First-principles data

crystal, space group, case, theory, atomic volume [Å3/atom]
ordered Mg0.5Zn0.5Se, P-4m2, -, PET-MAD-S 1.6 (machine-learned potential), 24.5
GaAlP2, P-4m2, -, r2SCAN, 20.4
AlGaBAs3, P3m1, -, LDA, 19.5
MoTa, P4/nmm, "m/n superlattice, m = 2, n = 2", PBEsol, 16.4